First-principles data

Crystal; System; Theory; Remark; Result
gas-phase reaction In(hfac) → In + hfac; hfac: hexafluoroacetylacetonato; ωB97M(2)//PBE0-D3(BJ); "not checked against measurements; spin-orbit coupling is treated only roughly"; bond strength as the dissociation enthalpy at T = 298 K 415.1 kJ/mol
the Σ17 (223)[1-10] symmetric tilt grain boundary in fluorite CoSi2; -; PBEsol; "not checked against measurements; may include another fault beside the boundary; a lower structure may exist; may depend on the cell's size; the boundary is a wide layer"; specific grain boundary energy 1.183 J m-2
the gas-phase dissociative ionization e⁻ + GaMePh → GaPh + CH3⁺ + 2 e⁻; -; B2GP-PLYP-D3(BJ)//ωB97X-D3(BJ); not checked against measurements; minimum energy thermochemically required for the reaction at 0 K 11.13 eV
gaseous MoO2Cl(NH2)⁻; doublet, anion of: amidochlorodioxomolybdenum; ωB97X-D3(BJ); a structure keeps a stray imaginary mode; "zero point energy (ZPE) 0.859 eV; highest vibrational frequency in the harmonic approximation 3684 cm^-1"